{"formula": "Ni", "sg": "Fm-3m", "case": "Al substituting for Ni, 1 in 27", "xc": "MACE-MPA-0 (machine-learned potential)", "substitution energy E_sub [eV]": -1.47}
{"formula": "PtTeS", "case": "nanosheet", "xc": "HSE06@PBE", "calculated bandgap [eV]": 0.90}
{"formula": "cubic NiAg (110)", "sg": "Pm3̄m, no. 221", "case": "slab thickness = 12.7 Å", "xc": "PBE", "net magnetization [Bohr magnetons per atom]": 0.19}
{"formula": "FeCo2", "case": "(0001) film, about 12 Å thick ({111} on the underlying cubic axes), with Pd for the outermost Co", "xc": "LDA", "net magnetization [Bohr magnetons per atom]": 1.52}